DFT results

α-Al2O3 (R-3c), gallium incorporated on the aluminum sublattice complexed with calcium incorporated on the aluminum sublattice, charge 0, spin 1/2, about C1 symmetry, nucleus: O with 3 Al at 1.87 to 2.00 Å, with the most spin | PBEsol on HSE06 geometries | isotropic ¹⁷O hyperfine constant A_iso: -30.7 MHz | anisotropic part b of the ¹⁷O hyperfine interaction (A∥ = a_iso + 2b): -68.3 MHz | ¹⁷O CQ: -6.34 MHz | atomic spin population (Voronoi partitioning): 0.427 electrons
rutile GeO2 (P4_2/mnm), technetium incorporated on the germanium sublattice, charge +1, spin 1, about C2h symmetry, nucleus: O with 2 Ge at 1.88 to 1.92 Å and 1 Tc at 1.94 Å, 1.94 Å from the atom with the most spin, mean of 2 alike | r2SCAN on HSE06 geometries (remark: the ground state is unsure; in a test radical the isotropic part was over 25% off the all-electron value) | isotropic ¹⁷O hyperfine constant A_iso: -5.88 MHz | anisotropic part b of the ¹⁷O hyperfine interaction (A∥ = a_iso + 2b): -5.19 MHz